We ran HSE on Fe on Ga's site next to interstitial F in wurtzite GaN (space group P63mc) (charge -1, spin 5/2, about Cs symmetry, nucleus: Ga with 4 N at 1.91 to 1.95 Å, 3.2 Å from the atom with the most spin, mean of 2 alike) (remark: the isotropic part lacks core polarization) and found that its gallium-69 hyperfine parameter along the principal axis of weakest coupling is 2.59 MHz, its intermediate-magnitude principal value of the ⁶⁹Ga hyperfine tensor is 3.51 MHz and its largest-magnitude principal value of the ⁶⁹Ga hyperfine tensor is 5.34 MHz.